Simulation summary

Al4Co2RhRu [I4/mmm] by DFT (PBEsol) -> volume 12.2 Å3/atom
AlAuO2 [I-42d] by MACE-MPA-0 (machine-learned potential) -> volume 13.3 Å3/atom
BaMgAgGa [R3m], +1.2% uniaxial strain along [0001] by DFT (r2SCAN) -> volume 28.6 Å3/atom
CaYAg2Sn2 [P-3m1] by PET-MAD-S 1.6 (machine-learned potential) -> volume 24.3 Å3/atom